First-principles data

We ran r2SCAN on SrRuO3 (R-3c) and found that its mean spins with what they induce (Ru) is 1.99 μB.
When Sr2CaRhO6 (Fm-3m) is calculated with r2SCAN, the mean spins with what they induce (Rh) is 2.82 μB.
When Ba3ZnFe2O9 (P-3m1) is calculated with r2SCAN, the mean spins with what they induce (Fe) is 3.14 μB.
When CaYNiO4 (I4mm) is calculated with r2SCAN, the mean spins with what they induce (Ni) is 1 μB.
When Sr3Ta2VO9 (P-3m1) is calculated with r2SCAN, the mean spins with what they induce (V) is 2.81 μB.
We ran r2SCAN on Cs3RbOs2O8 (P-3m1) and found that its mean spins with what they induce (Os) is 2 μB.
When Pb2OsO5(OH) (Cm) is calculated with r2SCAN, the mean spins with what they induce (Os) is 0.90 μB.
When Y3ScZn2 (P4/mmm) is calculated with r2SCAN, the mean spins with what they induce (Sc) is 2.28 μB.
When FeCr2O8(NO2) (C2/m) is calculated with r2SCAN+U+rVV10, the mean spins with what they induce (Fe) is 5 μB.
When KVBrCl4 (C2/m) is calculated with r2SCAN+U+rVV10 (remark: Some of its fitted couplings may be false, so none of these values can be relied on), the mean spins with what they induce (V) is 1 μB.
When CsCeCrO4 (Imma) is calculated with r2SCAN+U, the mean spins with what they induce (Cr) is 3 μB.
When VHBr4 (C2/c) is calculated with r2SCAN+U+rVV10, the mean spins with what they induce (V) is 2 μB.
When BaAg2NiF6 (P2_1/c) is calculated with r2SCAN+U, the mean spins with what they induce (Ni) is 2 μB.
When Sr2FeNbO6 (P4/mmm) is calculated with r2SCAN, the mean spins with what they induce (Fe) is 4.83 μB.
When Ag3FeF8 (P1) is calculated with r2SCAN+U, the mean spins with what they induce (Fe) is 5 μB.
When Cs3VCl6·4H2O (Immm) is calculated with r2SCAN+U, the mean spins with what they induce (V) is 2 μB.
When AgZrSi2O7 (C2) is calculated with r2SCAN, the mean spins with what they induce (Ag) is 1 μB.
When Ti2NbZn6 (P6/mmm) is calculated with r2SCAN, the mean spins with what they induce (Ti) is 0.53 μB.
We ran r2SCAN+U on SrMgVF6 (P-31c) and found that its mean spins with what they induce (V) is 3 μB.
We ran r2SCAN on Mg3Mn2Al18 (Fd-3m) and found that its mean spins with what they induce (Mn) is 1.79 μB.
We ran r2SCAN+U on NbVO4 (Cmm2) and found that its mean spins with what they induce (V) is 2 μB.
When FeVO4 (P-1) is calculated with r2SCAN+U+rVV10, the mean spins with what they induce (Fe) is 5 μB.
We ran r2SCAN+U+rVV10 on KSrFeCl5 (C2/c) and found that its mean spins with what they induce (Fe) is 4 μB.
We ran r2SCAN+U+rVV10 on ZnFe2Cl8 (C2/m) and found that its mean spins with what they induce (Fe) is 5 μB.